Simulation summary

HSE06 on r2SCAN geometries gives an O atom (bonded to 2 In and 2 Zn; 3.55 Å from the defect) at interstitial H (charge -1; as a hydroxyl; nearest metals Zn at 2.6 Å, In at 2.6 Å, In at 2.7 Å, Ga at 3.0 Å and In at 3.4 Å) in amorphous InGaZnO4 quenched at 270 K/ps (remark: such values missed their lab check; a learned potential made the glass; metals trap two of the electrons, and in HSE06 such forms are almost never as stable as charge +1) a ¹⁷O quadrupole coupling constant (C_Q) of 3.15 MHz.